Calculated properties

| formula | space group | system | method | remark | result |
|---|---|---|---|---|---|
| Al₃Ni₂ | P-3m1, #164 | N at a vacancy trap on the Ni sublattice, N in 4-fold Al coordination | PBEsol on rescaled r2SCAN geometries | not checked against measurements; the lowest interstitial has a host atom off its site, which may take a high barrier to reach; in the undisturbed crystal it would dissolve less, bind to vacancies more strongly and perhaps move faster | binding energy of interstitial nitrogen to the vacancy excluding ZPE (positive for attraction) 1.14 eV; energy released when the vacancy captures an interstitial N atom (positive if exothermic, with r²SCAN zero-point correction) 1.14 eV |
| Si(100)-(2×1) with every dimer capped by one OH and one H, the OH groups aligned on one side of the row | - | F atom (bonded to Si of the surface; one of 2 alike) of reacted SF4 (split into F2S (with no bond to the surface) and 2 × F (on Si)), adsorption density 0.85 nm⁻² | PBEsol ΔSCF on r2SCAN+rVV10 geometries | not checked against measurements; the surface is metastable, as it has a lower form; other products may be lower | F 1s binding energy shift with respect to the mean F bonded to S in the free SF₄ molecule (4 atoms) -3.60 eV |
| bare Al(111) surface | - | ordered monolayer of the phosphonic acid C12H24F3O3P (R-PO(OH)2 → RPO3H* + ½ H2, R = 12,12,12-trifluorododecyl), areal density 4.15 nm⁻², 2-molecule supercell | BEEF-vdW on rev-vdW-DF2 geometries | not checked against measurements; a thicker slab binds a little more weakly | energy of reaction per attached molecule starting from the unfunctionalised substrate and the gas (negative if downhill) -3.03 eV |
| H_i in a melt-quenched a-InGaZnO₄ model, dT/dt = -270 K/ps during the quench | - | number of atoms: 168, sample index: 4 | r2SCAN + transition-state theory | a learned potential made the glass; not checked against measurements | ratio of proton to deuteron diffusion coefficients at 100 °C 1.9 |